When Mg2CdHgI8 [Pm] is calculated with PBE+D3(BJ), the E_mix (ref. MgHgI4 and MgCdI4, both P21/m) is 0.113 meV/atom.